Simulation summary

crystal & space group & functional & real part ε_1 of the complex permittivity for 633 nm light & imaginary part of the dielectric function at 633 nm \\
\hline
Sc3MgGa12 & P4/mmm & r²SCAN & -19 & 37 \\
Sc4SnSe3 & #139 & r²SCAN & 5.1 & 11 \\
TaNb9 & #123 & r²SCAN & -1.8 & 16 \\
SrCa3Sn12 & P4/mmm & r²SCAN & -32 & 20 \\
Y6BiSb3Se2 & #12 & r²SCAN+rVV10 & 8.4 & 6.8 \\
VWFe2 & P4/mmm & r²SCAN & -3.9 & 20 \\
Sr2Ir2GaSn3 & #8 & r²SCAN & -2.1 & 13 \\
Ba2Au2Sn3 & #63 & r²SCAN & 2.5 & 19 \\
Ni2PdSn & #225 & r²SCAN & -6.6 & 14 \\
Pd9PtZn2 & P4/mmm & r²SCAN & -15 & 18 \\
Ti3Pd12Ag & #123 & r²SCAN & -5.9 & 41 \\
YbSeO4 & #63 & r²SCAN & 2.5 & 0.01 \\